Computed values

HgGaTeI (P3m1) by rVV10 -> directionally averaged hole effective mass (harmonic mean) 0.287 m_0, G_H 12.11 GPa, isotropic Young's modulus in the Voigt–Reuss–Hill (VRH) scheme 31.15 GPa, C11 48.71 GPa, C12 13.83 GPa
Cs2VF4 (#139), (100) facet, thickness t = 4.2 Å by PBEsol+DMFT (remark: not the ground state) -> largest persistent d-electron local moment in the paramagnet 2.962 μ_B, instantaneous d-shell moment (maximum over sites) 2.995 μ_B
Zr6NO (#155), point defect S_O, sublattice concentration 1/4 by r²SCAN+D3(BJ)-ATM -> N(E) within ~0.4 eV of E_F 0.644 states/eV per atom
Pd5Se4 (#14) by DFT-PBEsol -> formation energy from the elements -0.30 eV per atom
MgIrZn (C2/m), neutral Mg-on-Zn antisite, 36-atom cell by DFT-r2SCAN -> avg. 1NN radial relaxation around the defect (+ outward, − inward) 0.048 Å, largest displacement of a host atom 0.070 Å
CuHg2InSe4 (#8), (010) facet, thickness t = 10.5 Å by MS0 -> valence band maximum below the vacuum level 5.02 eV
TiSe5 (Cmcm) by HSE06+D3(BJ) -> computed occupied-unoccupied gap 0.000 eV
SrRuGe3 (P63/mmc), (11-20) surface, 6.1 Å film by DFT-HSE06 -> computed VBM–CBM gap 0.00 eV
lutetium trihydride (#165), point defect O_i×, in the hydrogen-rich limit, using a cell of 24 atoms by DFT (LDA) (remark: doubtful: it includes the strain energy of another functional's geometry) -> defect formation energy -3.58 eV
In4Ga3As7 (#8), point defect Hg_In (site 3 of 4), sublattice concentration 1/12 by DFT-r2SCAN -> unit-cell parameter a 18.24 Å, cell length b 4.165 Å, cell parameter along the c axis 10.27 Å, ⟨d⟩ from the doped site to its 4 NNs 2.620 Å, volumetric strain based on volume per atom -0.198 %
ordered Mg0.25Cd0.75S0.25Se0.75 (#8), (010) facet, thickness t = 6.4 Å by DFT-r2SCAN -> valence band maximum below the vacuum level 6.19 eV
manganese(II) nitride (#167), (0001) facet, thickness t = 6.8 Å by AM05 (remark: doubtful: the result may owe much to the strain of another method's geometry) -> workfunction 4.91 eV